Simulation summary

Compound & Symmetry & System & Method & Result \\
\hline
cubic zinc telluride (ZnTe) & No. 216 & S substituting for Te at the Te core of a 30° Shockley partial, Burgers vector 1/6⟨112⟩, line along ⟨110⟩, glide plane (111), lowest core structure found, one defect per 17.3 Å of line & DFT (r2SCAN) & distance from S to its nearest atom (in the bulk, charge 0) 2.41 Å; Löwdin charge of S (in the bulk, charge 0) -1.06 e; relaxation volume (in the bulk, charge 0) -20.6 Å³ \\
hexagonal gallium mononitride (GaN) & No. 186 & N-site S at a full basal ⟨a⟩ screw dislocation, Burgers vector 1/3⟨11-20⟩, line along ⟨11-20⟩, core structure: shuffle set, in the middle of a six-membered ring, one defect per 12.7 Å of line & DFT (r2SCAN) & distance from S to its nearest atom (at the core, charge +1) 2.30 Å; Löwdin charge of S (at the core, charge +1) -0.13 e; distance of its best site from the core's centre (charge +1) 1.4 Å; excess Voronoi volume of its best site in the clean core (charge +1) 3.2 % \\